formula & symmetry & theory & remark & result \\
\hline
Fe4Pt5 & I4/mmm & r2SCAN & the magnetic order is undecided & largest atomic moment 3.34 μB; magnetisation 1.36 T; size of the spin polarisation at Fermi level 52 %; lead of parallel spins over the best other order 2 meV per magnetic atom \\
BaLa$_{2}$Ru & Pmmn, No. 59 & r2SCAN & the magnetic order is undecided & largest atomic moment 0.12 μB; magnetisation 0.02 T; size of the spin polarisation at Fermi level 24 % \\